DFT results

Calculations on CdAl4Sb3AsSe (space group Pm) with B1WC (remark: doubtful: it includes the strain energy of another functional's geometry) yield an energy of mixing from CdAl4As4Se and CdAl4Sb4Se in the R3m structure of 14.66 meV/atom.